DFT results

Ta(110) surface, no adsorbates or surface termination groups, reaction Ti(NMe2)3* → Ti(NMe2)2* + NMe2* (further dissociation; following Ti(NMe2)4 → Ti(NMe2)3* + NMe2*; the grafted Ti is bonded to three Ta of the surface), 1.23 nm² cell by r2SCAN+rVV10 (remark: not checked against measurements; a structure isn't fully relaxed; the starting surface has a lower form) => net energy change on reaction, ΔE 0.61 eV
zirconium(IV) carbide [Fm-3m], iridium interstitial by r²SCAN (remark: not checked against measurements; it pushes an atom of C off its site) => Ir defect formation energy (reference: elemental bulk Ir) 6.97 eV